- bare copper(111), reaction Hf(NMe2)4 → C8H23HfN4* + H* (by C-H scission; Hf(NMe2)4 = tetrakis(dimethylamido)hafnium) at a full inhibitor layer of thiophene (bound by thiophene → C4H3S* + ½ H2; 4.7 per nm²), less one molecule per cell,, 1.48 nm² supercell: r2SCAN+rVV10 Bader charge of the reacting Cu atom at the transition state 0.07 e, Bader charge of the reacting C atom at the transition state 0.53 e, Bader charge of the reacting H atom at the transition state -0.23 e